Computed values

At the r2SCAN meta-GGA level, an O atom (bonded to 3 In and 1 Zn; 2.36 Å from the defect) at interstitial H (charge -1; as a hydroxyl; nearest metals Ga at 2.4 Å, In at 2.5 Å, Zn at 2.6 Å, In at 2.7 Å and Zn at 2.7 Å) in amorphous InGaZnO4 generated with a cooling rate of 270 K/ps (remark: such values missed their lab check; a learned potential made the glass; it may ionize in a larger cell; metals trap two of the electrons, and in HSE06 such forms are almost never as stable as charge +1; includes a lasting rearrangement of the glass) shows an oxygen-17 quadrupolar coupling C_Q of 1.53 MHz and a quadrupole asymmetry parameter η of 0.62.